Simulation summary

- YPdCu2Ga4 (R-3m): r²SCAN DOS at the Fermi level 0.33 per eV per atom
- Zr5BN4 (I4/m): r²SCAN width of the hyperbolic region 0.00 eV, average interband ε₂ between 800 and 2500 nm 21
- Ba4Sr2La2Co4O15 (Cc): r²SCAN+U shifted to the HSE06 gap direct absorption edge (α = 1 μm⁻¹) 3.15 eV, calculated energy difference ΔE (absorption onset minus band gap) 0.06 eV, direct absorption edge (α = 10 μm⁻¹) 3.88 eV, 589 nm absorption coefficient due to k-conserving transitions 0.00 per μm, maximum theoretical PV efficiency for a 0.5-micrometer-thick absorber (direct absorption only) 2.9 %
- Ba6Bi3P (P21/c): r²SCAN+rVV10 bulk modulus K 25 GPa
- YCuZnSi2 (I-4m2): r²SCAN Vzz(Zn) -2.40 ×10²¹ V/m², quadrupole asymmetry parameter for zinc 0.00, magnitude of CQ(Zn) 7.08 MHz, max. NQR freq. (Zn) 2.12 MHz, Vzz(Si) 1.84 ×10²¹ V/m², quadrupole asymmetry parameter for silicon 0.42
- HfVSi (P4/nmm): r²SCAN (remark: metallic, and in good metals electrons carry most of the heat) electronic thermal conductivity from the Wiedemann–Franz law at 300 K 48 W/m·K, bulk/shear modulus ratio 2.15, speed of sound (longitudinal) 5.56 km/s, sound velocity vT (shear mode) 2.98 km/s, Debye-averaged speed of sound 3.32 km/s, TD 394 K, κL,min 1.0 W/m·K
- ErSi (Pnma): r²SCAN shortest Si–Si bond length 2.47 angstrom, distance between the nearest erbium and silicon atoms 2.91 angstrom
- Zr4V2Zn3C3 (C2/c): r²SCAN formation energy per atom -0.57 eV per atom
- Ti4Au2Zn5 (P2/m): r²SCAN DOS at EF with SOC 0.57 per eV per atom
- YRuSb (Pnma): r²SCAN average partial charge on yttrium by Bader partitioning 1.64 e, average partial charge on ruthenium by Bader partitioning -1.01 e, average partial charge on antimony by Bader partitioning -0.63 e
- Ba5Al5Bi (P-6m2): r²SCAN mean Ba Bader volume 31.1 Å³, mean Al Bader volume 28.5 Å³, mean Bi Bader volume 62.4 Å³
- Y6As2TeSe3 (C2/m): r²SCAN+rVV10 bulk modulus K 79 GPa